DFT results

crystal & symmetry & functional & static dielectric constant ε$_0$ \\
\hline
AcRhH$_6$ & No. 166 & GGA-PBEsol & 22.9 \\